{"formula": "LiO6Si2Ti clinopyroxene (110) surface", "sg": "#15", "case": "t_film = 12.6 Å", "xc": "hybrid DFT (HSE06)", "net moment [μB per atom]": 0.10}
{"formula": "CCrN4Ti4", "sg": "#12", "case": "neutral vacant N site (VN) (next to 1 Cr and 5 Ti), supercell of 30 atoms", "xc": "hybrid DFT (HSE06)", "remark": "not the ground state", "density of states within about 0.4 eV of the Fermi level [states/eV per atom]": 0.261, "spin polarisation near the Fermi level [%]": -9.98, "net spin moment of the cell [μB]": 5.923, "largest spin moment on one atom [μB]": 2.439}
{"formula": "RbLaSe2", "sg": "R-3m", "case": "(11-20) surface, 17.6 Å film", "xc": "HSEsol", "calculated band gap [eV]": 2.70}
{"formula": "Co5Pt6W (010) surface", "sg": "#65", "case": "t_film = 5.7 Å", "xc": "DFT (r2SCAN)", "surface energy [J/m²]": 2.21}
{"formula": "AsCNbTa", "sg": "#187", "case": "Bi atom occupying an As lattice site (BiAs) (next to 6 Nb), substituted fraction x = 1/8", "xc": "AM05", "density of states within about 0.4 eV of the Fermi level [states/eV per atom]": 0.356}
{"formula": "Hf5Mo5Ge6", "sg": "P321", "xc": "OFR2", "density of states within about 0.4 eV of the Fermi level [states/eV per atom]": 0.663}
{"formula": "MnZnSnO4", "sg": "Imma", "case": "Sb substituting for Sn, 1 in 4", "xc": "DFT (PBEsol)", "density of states within about 0.4 eV of the Fermi level [states/eV per atom]": 0.219, "net spin moment of the cell [μB]": 0.004, "largest spin moment on one atom [μB]": 3.940}
{"formula": "AsBa2", "sg": "#139", "xc": "optB88-vdW", "remark": "doubtful: it includes the strain energy of another functional's geometry", "energy of formation [eV per atom]": -0.91}